Simulation summary

Ag2W2O7 [P-1], (010) surface, ending in half a plane of O over O by DFT (r2SCAN) -> displacement of surface oxygen atoms away from the middle of the slab 0.00 Å
(110)-oriented V₂MnAg₂SrO₈ surface [No. 15], outermost layer O (out of AgVO₂), subsurface O, AgO, V, AgVO (out of AgVO₂) and O by r2SCAN+U -> displacement of surface oxygen atoms away from the middle of the slab -0.12 Å
(10-11)-oriented CrScN₂ surface [No. 166], outermost layer half a plane of Sc, subsurface N by DFT (r2SCAN) -> displacement of surface scandium atoms away from the middle of the slab -0.07 Å
(0001)-oriented Pt₂Si₃ surface [No. 194], outermost layer half a plane of Si, subsurface Pt by DFT (r2SCAN) -> displacement of surface silicon atoms away from the middle of the slab -0.42 Å
(100)-oriented Sc₃P surface [No. 62], outermost layer Sc, subsurface P by DFT (r2SCAN) -> displacement of surface scandium atoms away from the middle of the slab -0.18 Å
(11-20)-oriented ordered HgTe₀.₈Se₀.₂ surface [No. 160], outermost layer Hg₅Te₄Se, subsurface Hg₅Te₄Se by r2SCAN+rVV10 -> displacement of surface tellurium atoms away from the middle of the slab 0.30 Å, displacement of surface selenium atoms away from the middle of the slab -0.09 Å
(10-10)-oriented InMg₃ surface [No. 194], outermost layer MgIn, subsurface 2 Mg by DFT (r2SCAN) -> displacement of surface magnesium atoms away from the middle of the slab -0.04 Å, displacement of surface indium atoms away from the middle of the slab -0.08 Å
(100)-oriented In₄Ir₂Y₅ surface [No. 55], outermost layer Y, subsurface In by DFT (r2SCAN) -> displacement of surface yttrium atoms away from the middle of the slab -0.34 Å
(100)-oriented TbAsSe surface [No. 62], outermost layer Se, subsurface Tb by DFT (r2SCAN) -> displacement of surface selenium atoms away from the middle of the slab 0.09 Å
(311)-oriented C15 V₂Ta surface [No. 227], outermost layer half a plane of V, subsurface Ta by DFT (r2SCAN) -> displacement of surface vanadium atoms away from the middle of the slab -0.18 Å
(110)-oriented cubic Laves phase Pt₂Y surface, outermost layer half a plane of Pt, subsurface YPt by DFT (r2SCAN) -> displacement of surface platinum atoms away from the middle of the slab -0.22 Å
(100)-oriented monoclinic NiP₂ surface [No. 15], outermost layer P, subsurface Ni by DFT (r2SCAN) -> displacement of surface phosphorus atoms away from the middle of the slab -0.38 Å
SrCaO2 [I41/amd], (001) surface, ending in O over SrCa by DFT (r2SCAN) -> displacement of surface oxygen atoms away from the middle of the slab -0.10 Å
(01-12)-oriented MoInO₄ surface [No. 164], outermost layer 2 O, subsurface O by r2SCAN+U -> displacement of surface oxygen atoms away from the middle of the slab 0.02 Å
(010)-oriented CrB-type VB surface [No. 63], outermost layer V, subsurface B by DFT (r2SCAN) -> displacement of surface vanadium atoms away from the middle of the slab -0.06 Å
(211)-oriented cubic BiBaO₃ surface [No. 225], outermost layer half a plane of O, subsurface BaBiO by DFT (r2SCAN) -> displacement of surface oxygen atoms away from the middle of the slab -0.52 Å
(110)-oriented In₃P₂O₈ surface [No. 220], outermost layer half a plane of O, subsurface O (out of PO₃), half a plane of In₂P₂O₄, PO₂ (out of PO₃), half a plane of O and In₄O₂ by DFT (r2SCAN) -> displacement of surface oxygen atoms away from the middle of the slab -1.01 Å
Rb2CoF4 [I4/mmm], (100) surface, ending in Rb2CoF4 over Rb2CoF4 by r2SCAN+U -> displacement of surface fluorine atoms away from the middle of the slab -0.02 Å, displacement of surface rubidium atoms away from the middle of the slab -0.07 Å, displacement of surface cobalt atoms away from the middle of the slab -0.07 Å
(110)-oriented V surface [No. 229], outermost layer V, subsurface V by DFT (r2SCAN) -> displacement of surface vanadium atoms away from the middle of the slab -0.13 Å
(100)-oriented Cu₂SrS₂ surface [No. 62], outermost layer half a plane of Sr, subsurface S by DFT (r2SCAN) -> displacement of surface strontium atoms away from the middle of the slab -0.68 Å
(100)-oriented Nb₂SnO₆ surface [No. 15], outermost layer half a plane of Sn, subsurface O by DFT (r2SCAN) -> displacement of surface tin atoms away from the middle of the slab -0.47 Å
(100)-oriented CuZr₄P surface [No. 124], outermost layer half a plane of Cu, subsurface Zr by DFT (r2SCAN) -> displacement of surface copper atoms away from the middle of the slab -0.07 Å
(001)-oriented pre-perovskite TiPbO₃ surface [No. 87], outermost layer half a plane of TiPbO3, subsurface TiPbO3 by DFT (r2SCAN) -> displacement of surface lead atoms away from the middle of the slab -0.16 Å, displacement of surface titanium atoms away from the middle of the slab -0.14 Å
(10-10)-oriented HgK₆Se₄ surface [No. 186], outermost layer K, subsurface 2 K by r2SCAN+rVV10 -> displacement of surface potassium atoms away from the middle of the slab -0.28 Å
(010)-oriented monoclinic Gd₂O₃ surface [No. 12], outermost layer Gd₂O₃, subsurface Gd₂O₃ by DFT (r2SCAN) -> displacement of surface gadolinium atoms away from the middle of the slab -0.12 Å
(114)-oriented alpha-HgI₂ surface [No. 137], outermost layer I, subsurface Hg by r2SCAN+rVV10 -> displacement of surface iodine atoms away from the middle of the slab -0.04 Å
BaNi2S4 [P21/m], (001) surface, ending in Ba (out of BaS) over S (out of BaS) and S by DFT (r2SCAN) -> displacement of surface barium atoms away from the middle of the slab -0.40 Å
(110)-oriented SiTe₂ surface [No. 72], outermost layer Te, subsurface Te and 2 Si by r2SCAN+rVV10 -> displacement of surface tellurium atoms away from the middle of the slab -0.01 Å
Y2RuPt [P4/mmm], (102) surface, ending in Y2RuPt over Y2RuPt by DFT (r2SCAN) -> displacement of surface yttrium atoms away from the middle of the slab 0.05 Å, displacement of surface platinum atoms away from the middle of the slab -0.16 Å, displacement of surface ruthenium atoms away from the middle of the slab -0.24 Å
rock-salt CsH [Fm-3m], (110) surface, ending in half a plane of CsH over CsH by r2SCAN+rVV10 -> displacement of surface cesium atoms away from the middle of the slab -0.07 Å, displacement of surface hydrogen atoms away from the middle of the slab -0.16 Å
(010)-oriented Zn₂CuLa surface [No. 63], outermost layer La, subsurface 2 Zn by DFT (r2SCAN) -> displacement of surface lanthanum atoms away from the middle of the slab -0.01 Å
(001)-oriented ZnSiAsP surface [No. 24], outermost layer half a plane of As, subsurface ZnSi by DFT (r2SCAN) -> displacement of surface arsenic atoms away from the middle of the slab 0.11 Å